Computed values

cadmium magnesium zinc telluride Cd2MgZn3Te6 (space group P1, no. 1) / PBEsol+U (remark: doubtful: it includes the strain energy of another functional's geometry) / energy relative to the composition-weighted average of CdZn2Te3 and CdMg2Te3 in their Cc forms 5.573 meV per atom
TaRhCu2 intermetallic (space group I4/mmm, no. 139) / HLE17 / DOS within ~0.2 eV of EF 0.689 states/eV per atom / average vF 3.512 10⁵ m/s
Ga2In2PSbAs2 (space group Pm, no. 6) / B3LYP+SOC / mean atomic volume 27.7 Å^3/atom
palladium monosilicide (space group P4/nmm, no. 129) / HSE06 / DOS within ~0.4 eV of EF 0.208 states/eV per atom
K2ScTlI6 (space group R3) / PBEsol / lowest Γ-point phonon frequency excluding acoustic modes (imaginary reported as negative) 27.84 cm^-1 / average high-frequency dielectric constant 4.375 / directionally averaged long-wavelength refractive index 2.092
GaIn5N5As (space group P3m1, no. 156) / PBEsol / θD^el 296.1 K
chromium manganese cobalt silicide CrMnCoSi (space group F-43m, no. 216) / PBEsol (remark: doubtful) / a-axis length 5.594 Å / mass per unit volume 7.360 g/cm3 / average nearest-neighbor distance 2.422 Å
indium aluminum phosphide InAl6P7 (space group R3m, no. 160) / PET-OMat-S+D3(BJ) (machine-learned potential) / mean atomic volume 20.9 Å^3/atom
Ca3SbCl3 (space group Pm-3m, no. 221) / PBEsol / harmonic mean of the directional hole effective masses 0.342 m_0 / GH 22.60 GPa / Hill-averaged Young's modulus 55.84 GPa / elastic modulus C11 84.48 GPa / elastic modulus C12 10.49 GPa / elastic modulus C44 16.07 GPa
Ga2Se2Te (space group I41md, no. 109), uniaxial strain ∥ [001]: -3% / HSEsol / computed smallest valence-to-conduction band gap at the same k-point 2.721 eV / energy relative to the unstrained structure 3.542 meV per atom / uniaxial stress (tension positive) -1.287 GPa
Ta2PdAuAl2 intermetallic (space group C2/m, no. 12) / r²SCAN+rVV10 / formation energy -0.38 eV per atom
titanium germanide Ti2Ge (space group I4/mcm, no. 140) / r2SCAN / mass per unit volume 5.772 g/cm3 / average nearest-neighbor distance 2.614 Å / a-axis length 6.185 Å / length of lattice vector c 5.065 Å / average distance between Ti and its 15 nearest neighbours 3.023 Å
YTiAl4 intermetallic (space group F-43m, no. 216), in the YScAl4 lattice / PBEsol / computed band-gap energy 0.00 eV
SbInTe3 (space group P21/m, no. 11) / PET-OMAD-S (machine-learned potential) / mean atomic volume 31.3 Å^3/atom
copper gold nitride Cu3AuN (space group Pm-3m, no. 221) / optB88-vdW / lowest Γ-point phonon frequency excluding acoustic modes (imaginary reported as negative) 108.5 cm^-1
manganese(III) fluoride (space group Pm-3m, no. 221) / PBEsol+SOC / net magnetization 1.00 μ_B/atom
lithium scandium tantalum oxide LiSc2TaO6 (space group R3, no. 146), +2.25% (0001) biaxial strain / r2SCAN / energy relative to the unstrained structure 11.52 meV per atom / half-trace of the in-plane stress tensor (compression negative) 6.930 GPa
RbCrF6 (space group R-3) / LDA (remark: without LO-TO splitting) / top zone-centre optical mode 683 cm^-1
copper mercury lead sulfide Cu2HgPbS4 (space group I-42m, no. 121) / optB86b-vdW / mean atomic volume 22.4 Å^3/atom
CuIn2AsSe2 (space group I-4m2) / PBEsol (remark: doubtful) / c-axis lattice thermal conductivity at 300 K 6.117 W/m·K
Sc4O4I3Br (space group Cm, no. 8) / r²SCAN+D3(BJ) / mean atomic volume 21.6 Å^3/atom
MgRb2SiS4 (space group I-42m, no. 121) / r2SCAN / computed band-gap energy 4.24 eV
scandium molybdenum nitride ScMoN3 (space group Ama2, no. 40) / PBEsol (remark: without LO-TO splitting) / top zone-centre optical mode 903 cm^-1
KBaAs (space group F-43m) / LDA / computed band-gap energy 0.76 eV